Simulation summary

Formula & Space group & Case & Method & Result \\
\hline
V5Si3 & I4/mcm & (101) surface & DFT-r2SCAN & workfunction 4.30 eV \\
monoclinic Zr₄Ga₂S & C2/m & - & DFT-r2SCAN & magnetization M 0.00 μ_B/atom \\
monoclinic As₂TeSe₆ & C2/m & - & DFT-HSE06 & calculated band gap 0.00 eV \\
monoclinic CdSnSbAs & Cc & - & r²SCAN+rVV10 & average volume per atom 31.0 Å3/atom \\
rhombohedral MgNi₆Si₄ & R-3m & (10-14) surface plane, non-spin-polarized & DFT-r2SCAN & workfunction 4.39 eV \\
orthorhombic Y₂TiN₃ & Immm & - & DFT-PBEsol & E_f -1.74 eV atom⁻¹ \\
FeCo3 & Pm-3m & (111) surface & DFT-r2SCAN & specific surface energy 2.53 J/m² \\
SrRhPtSn2 & P4/nmm & (113) surface & DFT-r2SCAN & specific surface energy 1.05 J/m² \\
HfSb & Cmcm & - & DFT-r2SCAN & specific surface energy of the easiest face in its most favourable termination 0.86 J/m² \\
Cd8Si8Sb15Se & C2 & - & HSEsol & magnetization M 0.00 μ_B/atom \\
LiHfNi4 & F-43m & (100) surface & BEEF-vdW, on RPBE's structures & ΔE_ads of H* (DFT, BEEF-vdW) -0.59 eV; ΔE_ads of Cl* (DFT, BEEF-vdW) -1.99 eV; difference in adsorption energies ΔE_ads(H) − ΔE_ads(Cl) at the BEEF-vdW level 1.40 eV \\
rhombohedral Ta₂Ru₃Sn₂ & R3m & - & DFT-r2SCAN & mass density 12.28 g/cm3; ΔE vs. competing phases -67 meV atom⁻¹; atomisation energy per atom 6.29 eV atom⁻¹ \\
monoclinic W₂N₃ & Cm & interstitial O atom & DFT-r2SCAN & binding energy Eb of one inserted O atom -1.37 eV; relaxation volume Ω_rel of an interstitial oxygen atom 9.2 Å3; difference in total cell magnetic moment (with minus without one interstitial O atom) 0.00 Bohr magnetons \\
cubic Zr₃In₂N & P4₁32 & (210) surface plane & DFT-r2SCAN & workfunction 3.72 eV \\
orthorhombic Mg₂Pt₃In & Cmmm & - & DFT-r2SCAN & average volume per atom 16.2 Å3/atom \\
ε-VO(PO₄) & Cc & - & GW (G0W0 from r²SCAN) & calculated band gap 3.74 eV \\
tetragonal TaNi₆Ga & P4/mmm & - & DFT-r2SCAN & average volume per atom 11.5 Å3/atom \\
wurtzite-stannite Ag₂HgSnSe₄ & - & - & r²SCAN+rVV10 & bulk modulus B 48 GPa \\
orthorhombic BaPbBi₄Nb₄O₁₈ & Amm2 & - & DFT-r2SCAN & mass density 7.85 g/cm3; ΔE vs. competing phases 11 meV atom⁻¹; atomisation energy per atom 5.55 eV atom⁻¹ \\
tetragonal Ti₅Zn₂Al & I4/mmm & (100) surface plane & DFT-r2SCAN & workfunction 3.87 eV \\
rhombohedral Mg₃MoO₆ & R3 & - & HSE06 with spin-orbit coupling & calculated band gap 3.83 eV \\
trigonal Ta₃SI₄Cl₃ & P3m1 & - & HSE06+D3 & calculated band gap 1.68 eV \\
monoclinic YbV₄O₈ & P2₁/c & - & DFT-r2SCAN & maximum local moment m_max 1.36 Bohr magnetons; μ0M 0.50 T; energy change from FM to the most stable non-FM ordering -14 meV per magnetic atom \\
rhombohedral HfZrN₂ & R-3m & compare: structure & RPBE & RPBE equilibrium volume 12.15 Å3/atom; RPBE formation energy -1.516 eV atom⁻¹ \\